Crystal  Symmetry  Theory  Result
Ca3Bi2Te6  R-3m  r²SCAN+rVV10  enthalpy of formation -1.16 eV atom⁻¹
Tl3F5  Pnma  r²SCAN0  enthalpy of formation -2.02 eV atom⁻¹
Pb2PtO6  #58  HSE06  computed Eg 0.96 eV
Er3CuAl3Si2  #189  r2SCAN  shear modulus G 67 GPa; Young's modulus 163 GPa